(100) tetragonal WPt4Cu3 surface in No. 139, t_film = 9.7 Å by EAM (force field) => surface energy γ 2.4 J/m^2
alpha-NiMoO4, Re_Mo (site 2 of 2), 1 of 4 replaced by PBEsol+DMFT => max. long-lived d moment (PM state) 1.838 Bohr magnetons, largest instantaneous d-shell moment m_inst 1.892 Bohr magnetons
tetragonal Zr5RuFe4 in No. 123 by MACE-MPA-0 (machine-learned potential) => heat of formation -0.3 eV per atom
(010) monoclinic Rb2Li2PbO4 surface in No. 12, t_film = 6.9 Å by HSE06 hybrid DFT => calculated min. direct gap 2.124 eV
rhombohedral MgIn2SnO6 in No. 146, Mg_Sn[0], 40 atoms per supercell, pure elements as reference by MS-B86bl (remark: doubtful: it includes the strain energy of another functional's geometry) => ΔEf 2.1 eV
monoclinic Pd3PtNi6 in No. 6 by MACE-MPA-0 (machine-learned potential) => Hill shear modulus 64.31 GPa, modulus of elasticity (Hill average) 173.2 GPa, largest normal-mode wavenumber at the simulation cell's Brillouin-zone center 242.8 1/cm, energy of mixing ΔE_mix (reference states: Pt2Ni3 and Pd2Ni3, both in space group Pm) 5.831 meV/atom, polycrystalline Poisson's ratio ν (Hill average) 0.347, speed of sound (longitudinal, polycrystalline) 4.955 km s⁻¹
orthorhombic ordered Hf0.5Ti0.5O2 in No. 30, Pd_Ti, 1 of 4 replaced by r2SCAN meta-GGA => substitution energy 9.1 eV
bixbyite Y2O3, Nb_Y (site 1 of 2), 1 of 16 replaced by DFT (PBEsol) => calculated width of the largest electronic gap close to EF 3.392 eV, calculated energy separation between the highest filled and lowest empty states 0.000 eV; vs measured: undoped Y2O3 (cubic, Ia-3): band gap 5.6 eV